SiCl$_{2}$ on Ru/Si-terminated RuSi(110) (CsCl prototype); r2SCAN+rVV10//rev-vdW-DF2 (remark: the same calculation in rev-vdW-DF2 missed its lab check on binding energies); harmonic free energy of adsorption at 10 Pa (200 °C): -1.57 eV; harmonic free energy of adsorption at 10 Pa (300 °C): -1.32 eV; harmonic free energy of adsorption at 10 Pa (400 °C): -1.07 eV
a parallel bilayer of WS2 in AbA BcB stacking, at +1% biaxial strain, sites lettered from the bottom, anions in capitals; r2SCAN+rVV10 (remark: not checked against measurements); valence band maximum relative to the vacuum above (at Γ): -5.485 eV; share of the valence band maximum on layer 1 from the bottom: 46 %; share of the valence band maximum on layer 2 from the bottom: 54 %; conduction band minimum relative to the vacuum above (at K): -4.231 eV; share of the conduction band minimum on layer 1 from the bottom: 100 %; share of the conduction band minimum on layer 2 from the bottom: 0.00 %
low-density amorphous structure of InGaZnO$_{4}$ at 4.75 grams per cubic centimetre, O atom (bonded to 2 In and 1 Ga at 1.87 to 2.15 Å), quenched structure 8, no defects; r2SCAN meta-GGA (remark: such values missed their lab check; a learned potential made the glass); quadrupole coupling C_Q of ¹⁷O: 4.84 MHz; field-gradient asymmetry η: 0.76
clean copper (111) surface, methoxo(methyl)bis(methylcyclopentadienyl)hafnium adsorbed on a full inhibitor layer of aniline (bound by aniline → C6H6N* + ½ H2; 5.4 per nm²), less one molecule per cell,, A = 1.48 nm² per cell; transition-state theory on r2SCAN+rVV10 (remark: not checked against measurements; with estimated vibrations); log10 of the rate constant of molecular desorption in s⁻¹ (150 °C): 12.7
an adlayer of N(CH3)2 on Mo(110), 1.12 nm² cell; rev-vdW-DF2; work function (0.9 per nm²): 4.25 eV; mean Bader charge per adsorbate (0.9 per nm²): -0.52 e; work function (1.8 per nm²): 3.81 eV; mean Bader charge per adsorbate (1.8 per nm²): -0.54 e; work function (2.7 per nm²): 3.48 eV; mean Bader charge per adsorbate (2.7 per nm²): -0.56 e
diffusion of the pair of substitutional As and a vacancy on Si sites along the Σ5 (210)[001] symmetric tilt grain boundary in diamond-cubic Si, charge 0; HSE06 hybrid DFT (remark: not checked against measurements); migration barrier (along [001]): 2.04 eV; migration barrier (along [1-20]): 2.04 eV; migration barrier in the easiest direction minus the bulk's: 0.87 eV; migration barrier in the easiest direction minus the bulk's, plus the segregation energy: -0.40 eV
RhAl (CsCl prototype), Σ3 (112)[1-10] symmetric tilt grain boundary, Mn on Rh site, segregation site: most compressed Rh, boundary area per solute atom = 0.87 nm²; r2SCAN meta-GGA (remark: not checked against measurements); segregation energy from a substitutional site in bulk RhAl (negative if bound): 0.12 eV
parallel bilayer of PtS2 in AbC CaB stacking, site order: bottom to top, uppercase = anion; HSE06-D3(BJ) on r2SCAN+rVV10 geometries (remark: not checked against measurements; sensitive to the layer spacing, which this method didn't relax); energy relative to AbC AbC stacking: 190.87 meV per unit cell
reaction HI* → H* + I* on Al/Ni-terminated NiAl(110) precovered with 10.7 O per nm², in-plane cell area 0.94 nm²; rev-vdW-DF2 (remark: this method missed its lab check on clean surfaces' barriers; the surface itself rearranges; an adsorbed state may be short-lived; the saddle is mainly another motion than the bond's breaking); activation barrier from the adsorbed reactant: 0.20 eV
Sn-decorated Σ5 (210)[001] symmetric tilt GB in face-centred cubic Ir, taking the place of iridium atoms, 6.05 solute atoms per square nanometre; LAK + Landauer transport (remark: the same calculation in r2SCAN missed its lab check on pure metals' clean boundaries; may not be converged); specific resistance added to the clean boundary's: 0.55 fΩ m²; specific resistance: 1.04 fΩ m²; mean electron reflection probability: 67.7 %; Landauer conductance per area: 0.6537 ×10¹⁵ S/m²
Pca2₁ Hf$_{0.5}$Zr$_{0.5}$O$_{2}$ with 3.12% Ti on the cation sites, zero external stress, one special quasi-random Zr$_{16}$Hf$_{15}$TiO$_{64}$ cell, domain-wall-free switching with interchange of the spacer and polar layers; DFT (PBEsol) (remark: not checked against measurements); energy of the reversed state relative to the start, with the dopants left in place: 0.3 meV per formula unit; spontaneous polarization (half the charge switched along c): 54.5 μC/cm²
AlH$_{3}$⁺ + AlH$_{3}$⁻ ion-pair channel in electron collisions with gas-phase [AlH$_{3}$]2; ωB97M-V//ωB97X-D3(BJ) (remark: not checked against measurements); thermochemical threshold energy at 0 K: 11.51 eV
the aqueous cleavage of the Ge-Si bond of Ge(SiH3)2F-SiH3 (a cluster model of SiGe) by HF, 3 further explicit waters, etchant at 1 mol/L, associative path; ωB97M-V/SMD//B3LYP-D4 (remark: this method missed its lab check; ωB97M-V's barriers for Ge and SiGe are far above those from measured etch rates); Gibbs energy barrier at 25 °C (largest rise from the reactants or any minimum reached first): 155.6 kJ/mol; log10 of the Eyring rate per bond in s⁻¹ (25 °C, 1 mol/L of etchant): -14.5; log10 of the second-order Eyring rate constant per bond in L mol⁻¹ s⁻¹ (25 °C, dilute limit): -14.5
amorphous InGaO_x (In/Ga = 1/1), O atom (bonded to 2 In and 1 Ga; 2.72 Å from the defect) at interstitial H (charge -1; as H on metal; nearest metals In at 1.8 Å, Ga at 2.3 Å, Ga at 2.9 Å, In at 3.0 Å and Ga at 3.2 Å); r2SCAN meta-GGA (remark: such values missed their lab check; a learned potential made the glass; usually not the lowest form at this charge); quadrupole coupling C_Q of ¹⁷O: 5.02 MHz; field-gradient asymmetry η: 0.81
the reaction CH3NHCH2* → CH3NHCH* + H* on Ni-terminated δ-Ni2Si(100) (axes b < a < c); optB88-vdW//rev-vdW-DF2 (remark: not checked against measurements); reaction energy (each species adsorbed separately): 0.40 eV
the gas-phase reaction As(OMe)3 → AsH(OMe)2 + HCHO; transition-state theory on PBE0-D3(BJ) (remark: not checked against measurements); log10 of the high-pressure rate constant in s⁻¹ (200 °C): -10.6; log10 of the high-pressure rate constant in s⁻¹ (300 °C): -6.4; log10 of the high-pressure rate constant in s⁻¹ (400 °C): -3.5